Crystal	Symmetry	System	Functional	Remark	Result	experimental value
tetragonal MgZnC	#129	periodic 1/1 multilayer	TM	-	calculated E_g 0.8 eV	-
orthorhombic Cs2LaScCd2S6	#38	periodic 2/2 multilayer	r2SCAN	doubtful	electron band mass 3.57 m0	-
tetragonal ordered Hf0.5Ti0.5Pd3	#123	periodic 1/1 multilayer	PBEsol	-	N(E) within ~0.4 eV of E_F 0.704 states/eV per atom; G_H 98.72 GPa; VRH Young's modulus 255.3 GPa; Voigt-Reuss-Hill Poisson ratio ν_VRH 0.293; polycrystalline P-wave velocity 5.306 km s⁻¹; polycrystalline transverse sound velocity 2.869 km s⁻¹	-
tetragonal Mg2RuAg	#123	-	r2SCAN	-	volume per atom 16 Å^3/atom	-
Cu3Sn	P63/mmc	-	r2SCAN	-	E_form 0.0 eV/atom	Cu3Sn (ε): formation enthalpy -31 kJ/mol (298 K)
monoclinic AgGa2S3Br	#8	-	PET-OMAD-S (machine-learned potential)	-	E_form -0.6 eV/atom	-
CdBr2	-	two-dimensional structure, bilayer, 0° twist, Br atop Br	r2SCAN+D3(BJ)	-	lattice parameter along the a axis 3.983 angstrom; ⟨d_NN⟩ 2.788 angstrom; distance between the outermost atomic planes 10.14 angstrom; centre-to-centre interlayer spacing 6.989 angstrom	-
rhombohedral AgInSeS	#160	periodic 1/1 multilayer	LDA	doubtful: the average over energy may be far from the value at the Fermi level itself, and can even change the other way	N(E) within ~0.4 eV of E_F 0.339 states/eV per atom	-
tetragonal Fe3Co2Ir2Cu	#123	periodic 2/2 multilayer	LDA	-	magnetization M 1.5 μB per atom	-
tetragonal MoPdCoNiGe2	#99	periodic 1/1 multilayer	PBEsol+DMFT	-	calculated E_g 0.0 eV	-
tetragonal Na2SrCaSb2	#115	periodic 2/2 multilayer	r2SCAN	-	volume per atom 35 Å^3/atom	-
trigonal Bi2O3	#164	-	LDA	doubtful: it includes the strain energy of another functional's geometry	E_form -1.4 eV/atom	Bi2O3 (P21/c): formation enthalpy -577 kJ/mol, or -1.196 eV/atom (298 K)
monoclinic Ir3NiAu	#10	periodic 1/1 multilayer	MS0	doubtful: it includes the strain energy of another functional's geometry	E_form 0.2 eV/atom	-
BSe	-	two-dimensional structure, bilayer, one layer rotated by 180°, Se at the hollow site	r2SCAN+rVV10	-	CBM depth below vacuum 3.0 eV	-
Cs2RuI6	Fm-3m	-	PBEsol	-	density 5.379 g/cm3; ⟨d_NN⟩ 2.964 angstrom; lattice parameter along the a axis 11.17 angstrom; avg. distance from Cs to its 12 NNs 3.950 angstrom	-
MgPb2SnSe2S2	Cm	1 + 1 superlattice	PBEsol	-	volume per atom 25 Å^3/atom	-